DFT results

Within HSE06, BeHgMg2S4 (No. 160) is found to have a cell volume per atom of 21.3 Å^3/atom.
Within HSE06, CuAgZnGeS4 (No. 82) is found to have a calculated Eg^dir of 1.581 eV and a directional harmonic mean hole mass ⟨1/mh*⟩⁻¹ of 0.433 m_e.
Within rSCAN, PdAl2 (No. 225) is found to have a calculated bandgap of 0.00 eV.
Within MACE-MPA-0 (machine-learned potential), Ti2V3Cu (No. 166) is found to have a second-order elastic constant C44 of 59.17 GPa, a Poisson's ratio (Hill) of 0.336, a longitudinal sound velocity vl (polycrystalline) of 5.702 km/s, a S-wave velocity of the polycrystalline material of 2.835 km/s and a Debye temperature from elastic wave velocities of 388.0 K.